Simulation summary

We ran HISS on a monoclinic CoCu3(010) slab (space group C2/m) (6.1 Å thick film) and found that its calculated band gap is 0.0 eV.
When tetragonal Fe13CoIr2 (space group P4/mmm) is calculated with HSE06, the calculated band gap is 0.0 eV.
We ran HSEsol on MgCd3SSe3 (space group Cm) and found that its calculated band gap is 1.9 eV.
We ran rev-vdW-DF2 on monoclinic In2Al2Se3Te (space group Pm) and found that its calculated band gap is 0.8 eV.
When an orthorhombic Nb5Ru6Pt(001) slab (space group Immm) (19.0 Å thick film) is calculated with r²SCAN, the calculated band gap is 0.0 eV.
When a monoclinic BeHg5Te6(010) slab (space group Cm) (13.5 Å thick film) is calculated with BLYP, the calculated band gap is 0.5 eV.
We ran HISS on a monoclinic MnBiS2Br(100) slab (space group C2/m) (6.2 Å thick film) (remark: not the ground state) and found that its calculated band gap is 1.6 eV.
We ran PBEsol on the (110) surface of Nb2RhCo (space group P4/mmm) (5.9 Å film) and found that its calculated band gap is 0.0 eV.